Simulation summary

| Crystal | Theory | Area-specific resistance [fΩ m²] |
|---|---|---|
| a (10-13) grain boundary in Ru with S in hole 1 and S for its roomy atom | LDA (CP2K, on a learned potential's structure) | 0.6736 |